1. bixbyite In2O3, Mn_{In} center, charge 0, spin 2, on the In site with 6 O at a mean 2.19 Å, about C2 symmetry, nucleus: In with 6 O at 2.10 to 2.23 Å, 3.87 Å from the atom with the most spin, mean of 2 alike: r2SCAN on HSE06 geometries (remark: the sign means little, as η is near 1) ¹¹⁵In nuclear quadrupole coupling constant 128 MHz
2. InGaZnO4 in P2/m, #10, V_{In}–W_{In} pair, Ga and Zn ordered in rows, charge +1, spin 1/2, on the In site with 6 O at a mean 2.19 Å and the In site with 6 O at a mean 2.19 Å, about C1 symmetry, nucleus: In with 6 O at 2.13 to 2.24 Å, 5.06 Å from the atom with the most spin: hybrid DFT (HSE06) ¹¹⁵In nuclear quadrupole coupling constant 161 MHz, asymmetry parameter of the electric-field-gradient (EFG) tensor 0.49, net spin within the atom's Voronoi cell 0.000 electrons